GGA-PBEsol run on tetragonal (P42/nmc) HfO₂ co-doped with 6.25 at.% Y and 6.25 at.% Ta (cation basis), 0% biaxial strain relative to the polar phase's (001) plane, lowest-energy orientation for this phase, one Hf₂₈Y₂Ta₂O₆₄ SQS cell (remark: not checked against measurements; the tetragonal cell is distorted, and is tetragonal only on average) finished: short lattice constant of the pseudocubic cell = 5.029 Å, length of the middle pseudocubic axis = 5.075 Å, largest pseudocubic lattice parameter = 5.235 Å
DFT-LDA run on polar orthorhombic (Pca21) ZrO₂ with Ba on 3.12% of the cation sites and compensating vacancies on 1.56% of the O sites, 0% biaxial strain relative to the polar phase's (001) plane, lowest-energy orientation for this phase, one Zr₃₁BaO₆₃ SQS cell (remark: not checked against measurements) finished: short lattice constant of the pseudocubic cell = 5.017 Å, length of the middle pseudocubic axis = 5.056 Å, largest pseudocubic lattice parameter = 5.232 Å
HSE run on Sc-Ta co-doped m-ZrO₂ (P21/c), 6.25 cat% Sc and 6.25 cat% Ta, no applied stress, one SQS realization with cell contents Zr₂₈Sc₂Ta₂O₆₄ (remark: not checked against measurements) finished: short lattice constant of the pseudocubic cell = 5.135 Å, length of the middle pseudocubic axis = 5.182 Å, largest pseudocubic lattice parameter = 5.311 Å
r²SCAN run on tetragonal (P42/nmc) Hf0.5Zr0.5O2 with La on 3.12% of the cation sites, Ga on 3.12% of the cation sites and compensating vacancies on 1.56% of the O sites, stress-free, one quasi-random Hf15Zr15LaGaO63 cell (remark: not checked against measurements) finished: short lattice constant of the pseudocubic cell = 5.092 Å, length of the middle pseudocubic axis = 5.106 Å, largest pseudocubic lattice parameter = 5.222 Å
GGA-PBEsol run on polar orthorhombic (Pca21) HfO₂ with Mg on 3.12% of the cation sites and compensating vacancies on 1.56% of the O sites, -1% biaxial strain relative to the polar phase's (001) plane, lowest-energy orientation for this phase, one Hf₃₁MgO₆₃ SQS cell (remark: not checked against measurements) finished: short lattice constant of the pseudocubic cell = 4.965 Å, length of the middle pseudocubic axis = 5.086 Å, largest pseudocubic lattice parameter = 5.168 Å
r²SCAN+rVV10 run on Pbca HfO₂ with 3.12% Si cation-site substitution and 3.12% uncompensated O-site vacancies, no applied stress, one SQS realization with cell contents Hf₃₁SiO₆₂ (remark: not checked against measurements) finished: short lattice constant of the pseudocubic cell = 4.975 Å, length of the middle pseudocubic axis = 5.054 Å, largest pseudocubic lattice parameter = 5.221 Å
GGA-PBEsol run on monoclinic (P21/c) HfO2 with N on 3.12% of the anion sites and compensating vacancies on 1.56% of the O sites, clamped to the polar phase's (111) plane at +2% biaxial strain, in its own lowest orientation, Hf32O61N2 cell (remark: not checked against measurements) finished: short lattice constant of the pseudocubic cell = 4.936 Å, length of the middle pseudocubic axis = 5.106 Å, largest pseudocubic lattice parameter = 5.299 Å
HSE run on tetragonal (P42/nmc) Hf0.5Zr0.5O2 with Y on 6.25% of the cation sites and F on 3.12% of the anion sites, stress-free, one quasi-random Hf15Zr15Y2O62F2 cell (remark: not checked against measurements; the tetragonal cell is distorted, and is tetragonal only on average) finished: short lattice constant of the pseudocubic cell = 5.101 Å, length of the middle pseudocubic axis = 5.106 Å, largest pseudocubic lattice parameter = 5.211 Å
HSE run on ZrO₂:Gd,Si (P21/c monoclinic), Gd on 12.5% and Si on 6.25% of cation sites, compensating vacancies on 3.12% of O sites, no applied stress, one SQS realization with cell contents Zr₂₆Gd₄Si₂O₆₂ (remark: not checked against measurements) finished: short lattice constant of the pseudocubic cell = 5.198 Å, length of the middle pseudocubic axis = 5.231 Å, largest pseudocubic lattice parameter = 5.350 Å
r²SCAN+rVV10 run on In-Nb co-doped m-HfO₂ (P21/c), 6.25 cat% In and 6.25 cat% Nb, no applied stress, one SQS realization with cell contents Hf₂₈In₂Nb₂O₆₄ (remark: not checked against measurements) finished: short lattice constant of the pseudocubic cell = 5.087 Å, length of the middle pseudocubic axis = 5.182 Å, largest pseudocubic lattice parameter = 5.258 Å
DFT-LDA run on P21/c ZrO₂ with 3.12% of the cations replaced by Ca, charge-balanced by O vacancies at 1.56% site concentration, 0% biaxial strain relative to the polar phase's (001) plane, lowest-energy orientation for this phase, one Zr₃₁CaO₆₃ SQS cell (remark: not checked against measurements) finished: short lattice constant of the pseudocubic cell = 5.020 Å, length of the middle pseudocubic axis = 5.214 Å, largest pseudocubic lattice parameter = 5.251 Å
DFT-LDA run on polar orthorhombic (Pca21) ZrO2 with Y on 6.25% of the cation sites and compensating vacancies on 1.56% of the O sites, clamped to the polar phase's (111) plane at +2% biaxial strain, in its own lowest orientation, one quasi-random Zr30Y2O63 cell (remark: not checked against measurements) finished: short lattice constant of the pseudocubic cell = 5.072 Å, length of the middle pseudocubic axis = 5.093 Å, largest pseudocubic lattice parameter = 5.254 Å
r²SCAN+rVV10 run on Sr-doped, O-deficient tetragonal ZrO₂ (P42/nmc) with Sr on 3.12% of cation sites and compensating vacancies on 1.56% of O sites, -2% biaxial strain relative to the polar phase's (111) plane, lowest-energy orientation for this phase, one Zr₃₁SrO₆₃ SQS cell (remark: not checked against measurements) finished: short lattice constant of the pseudocubic cell = 5.093 Å, length of the middle pseudocubic axis = 5.096 Å, largest pseudocubic lattice parameter = 5.209 Å
r²SCAN run on tetragonal (P42/nmc) HfO2, clamped to the polar phase's (001) plane at +1% biaxial strain, in its own lowest orientation (remark: not checked against measurements) finished: short lattice constant of the pseudocubic cell = 5.039 Å, length of the middle pseudocubic axis = 5.080 Å, largest pseudocubic lattice parameter = 5.299 Å
r²SCAN+rVV10 run on monoclinic (P21/c) Hf0.5Zr0.5O2 with Ga on 3.12% of the cation sites and F on 1.56% of the anion sites, stress-free, one quasi-random Zr16Hf15GaO63F cell (remark: not checked against measurements) finished: short lattice constant of the pseudocubic cell = 5.110 Å, length of the middle pseudocubic axis = 5.193 Å, largest pseudocubic lattice parameter = 5.289 Å
r²SCAN+rVV10 run on nonpolar orthorhombic Pbcn polymorph of Hf₀.₅Zr₀.₅O₂ at an Sn cation fraction of 6.25%, no applied stress, one SQS realization with cell contents Hf₁₅Zr₁₅Sn₂O₆₄ (remark: not checked against measurements) finished: short lattice constant of the pseudocubic cell = 4.945 Å, length of the middle pseudocubic axis = 5.202 Å, largest pseudocubic lattice parameter = 5.686 Å
GGA-PBEsol run on Y-substituted Pbca HfO₂ (6.25% of cation sites) carrying both compensating (1.56%) and uncompensated (1.56%) vacancies on the O sublattice, no applied stress, one SQS realization with cell contents Hf₃₀Y₂O₆₂ (remark: not checked against measurements) finished: short lattice constant of the pseudocubic cell = 5.020 Å, length of the middle pseudocubic axis = 5.057 Å, largest pseudocubic lattice parameter = 5.231 Å
DFT-LDA run on monoclinic (P21/c) HfO2 with Ba on 3.12% of the cation sites and compensating vacancies on 1.56% of the O sites, clamped to the polar phase's (001) plane at +2% biaxial strain, in its own lowest orientation, one quasi-random Hf31BaO63 cell (remark: not checked against measurements) finished: short lattice constant of the pseudocubic cell = 5.078 Å, length of the middle pseudocubic axis = 5.085 Å, largest pseudocubic lattice parameter = 5.306 Å
r²SCAN run on monoclinic (P21/c) HfO2 with Eu on 12.5% of the cation sites and compensating vacancies on 3.12% of the O sites, stress-free, one quasi-random Hf28Eu4O62 cell (remark: not checked against measurements) finished: short lattice constant of the pseudocubic cell = 5.171 Å, length of the middle pseudocubic axis = 5.219 Å, largest pseudocubic lattice parameter = 5.332 Å
DFT-LDA run on tetragonal (P42/nmc) ZrO2 with Lu on 6.25% of the cation sites and compensating vacancies on 1.56% of the O sites, clamped to the polar phase's (111) plane at 0% biaxial strain, in its own lowest orientation, one quasi-random Zr30Lu2O63 cell (remark: not checked against measurements) finished: short lattice constant of the pseudocubic cell = 5.040 Å, length of the middle pseudocubic axis = 5.049 Å, largest pseudocubic lattice parameter = 5.120 Å
GGA-PBEsol run on P21/c ZrO₂ with 3.12% of the cations replaced by Mg, charge-balanced by O vacancies at 1.56% site concentration, -1% biaxial strain relative to the polar phase's (001) plane, lowest-energy orientation for this phase, one Zr₃₁MgO₆₃ SQS cell (remark: not checked against measurements) finished: short lattice constant of the pseudocubic cell = 4.998 Å, length of the middle pseudocubic axis = 5.195 Å, largest pseudocubic lattice parameter = 5.332 Å
GGA-PBEsol run on Gd-doped, O-deficient tetragonal ZrO₂ (P42/nmc) with Gd on 12.5% of cation sites and compensating vacancies on 3.12% of O sites, +2% biaxial strain relative to the polar phase's (111) plane, lowest-energy orientation for this phase, one Zr₂₈Gd₄O₆₂ SQS cell (remark: not checked against measurements; the tetragonal cell is distorted, and is tetragonal only on average) finished: short lattice constant of the pseudocubic cell = 5.164 Å, length of the middle pseudocubic axis = 5.175 Å, largest pseudocubic lattice parameter = 5.210 Å
GGA-PBEsol run on Ba-doped, O-deficient tetragonal Hf₀.₅Zr₀.₅O₂ (P42/nmc) with Ba on 3.12% of cation sites and compensating vacancies on 1.56% of O sites, no applied stress, one SQS realization with cell contents Zr₁₆Hf₁₅BaO₆₃ (remark: not checked against measurements; the tetragonal cell is distorted, and is tetragonal only on average) finished: short lattice constant of the pseudocubic cell = 5.103 Å, length of the middle pseudocubic axis = 5.103 Å, largest pseudocubic lattice parameter = 5.142 Å
r²SCAN run on Ca-doped, O-deficient tetragonal Hf₀.₅Zr₀.₅O₂ (P42/nmc) with Ca on 3.12% of cation sites and compensating vacancies on 1.56% of O sites, -3% biaxial strain relative to the polar phase's (111) plane, lowest-energy orientation for this phase, one Zr₁₆Hf₁₅CaO₆₃ SQS cell (remark: not checked against measurements; the tetragonal cell is distorted, and is tetragonal only on average) finished: short lattice constant of the pseudocubic cell = 5.133 Å, length of the middle pseudocubic axis = 5.143 Å, largest pseudocubic lattice parameter = 5.282 Å
r²SCAN+rVV10 run on vanadium- and nitrogen-doped Hf₀.₅Zr₀.₅O₂ in the nonpolar Pbcn o-phase (6.25% of cation sites and 3.12% of anion sites, respectively), no applied stress, one SQS realization with cell contents Hf₁₅Zr₁₅V₂O₆₂N₂ (remark: not checked against measurements) finished: short lattice constant of the pseudocubic cell = 4.938 Å, length of the middle pseudocubic axis = 5.164 Å, largest pseudocubic lattice parameter = 5.657 Å
GGA-PBEsol run on ZrO₂ with the tetragonal P42/nmc structure, film constrained in plane to the (111) net of the polar phase, biaxially strained by -1%, in its own energetically favored orientation (remark: not checked against measurements) finished: short lattice constant of the pseudocubic cell = 5.056 Å, length of the middle pseudocubic axis = 5.058 Å, largest pseudocubic lattice parameter = 5.181 Å
r²SCAN+rVV10 run on antipolar Pbca polymorph of Hf₀.₅Zr₀.₅O₂ co-substituted with lanthanum (3.12% of metal sites) and yttrium (3.12% of metal sites) and compensated by oxygen vacancies (1.56% of oxygen sites), no applied stress, one SQS realization with cell contents Hf₁₅Zr₁₅LaYO₆₃ (remark: not checked against measurements) finished: short lattice constant of the pseudocubic cell = 5.029 Å, length of the middle pseudocubic axis = 5.099 Å, largest pseudocubic lattice parameter = 5.261 Å
r²SCAN+rVV10 run on monoclinic (P21/c) Hf0.5Zr0.5O2 with Y on 6.25% of the cation sites, Ga on 6.25% of the cation sites and compensating vacancies on 3.12% of the O sites, stress-free, one quasi-random Hf14Zr14Y2Ga2O62 cell (remark: not checked against measurements) finished: short lattice constant of the pseudocubic cell = 5.134 Å, length of the middle pseudocubic axis = 5.174 Å, largest pseudocubic lattice parameter = 5.298 Å
GGA-PBEsol run on P21/c ZrO₂ with 6.25% of the cations replaced by Ge, +2% biaxial strain relative to the polar phase's (111) plane, lowest-energy orientation for this phase, one Zr₃₀Ge₂O₆₄ SQS cell (remark: not checked against measurements) finished: short lattice constant of the pseudocubic cell = 4.954 Å, length of the middle pseudocubic axis = 5.145 Å, largest pseudocubic lattice parameter = 5.300 Å
r²SCAN+rVV10 run on polar orthorhombic (Pca21) HfO₂ with Al on 6.25% of the cation sites and compensating vacancies on 1.56% of the O sites, -3% biaxial strain relative to the polar phase's (001) plane, lowest-energy orientation for this phase, one Hf₃₀Al₂O₆₃ SQS cell (remark: not checked against measurements) finished: short lattice constant of the pseudocubic cell = 4.848 Å, length of the middle pseudocubic axis = 5.066 Å, largest pseudocubic lattice parameter = 5.276 Å
GGA-PBEsol run on Ti-substituted Pbca ZrO₂ (antipolar orthorhombic), Ti/(all cations) = 6.25%, -1% biaxial strain relative to the polar phase's (001) plane, lowest-energy orientation for this phase, one Zr₃₀Ti₂O₆₄ SQS cell (remark: not checked against measurements) finished: short lattice constant of the pseudocubic cell = 4.980 Å, length of the middle pseudocubic axis = 5.076 Å, largest pseudocubic lattice parameter = 5.196 Å
DFT-LDA run on tetragonal (P42/nmc) HfO₂ co-doped with 6.25 at.% Y and 6.25 at.% Ta (cation basis), no applied stress, one SQS realization with cell contents Hf₂₈Y₂Ta₂O₆₄ (remark: not checked against measurements; the atoms moved further after the cell was relaxed, which leaves some stress) finished: short lattice constant of the pseudocubic cell = 5.017 Å, length of the middle pseudocubic axis = 5.036 Å, largest pseudocubic lattice parameter = 5.100 Å